{"compound": "Ba2AgO2Cl", "space_group": "R-3m, No. 166", "method": "PBE", "formation energy [eV per atom]": -2.07}